Simulation summary

transition-state theory on r²SCAN+rVV10 gives tricarbonyl(trimethylenemethane)ruthenium adsorbed on a full inhibitor layer of butanoic acid (bound by nPrCOOH → C4H7O2* + ½ H2; 5.6 per nm²), less one molecule per cell, on clean (100) surface of TiN (10 Pa gas pressure, 1.78 nm² cell) (remark: not checked against measurements; its electronic state is in doubt; with estimated vibrations) a lg θ_eq for molecular adsorption at 250 °C, with no reactions considered of -10.7.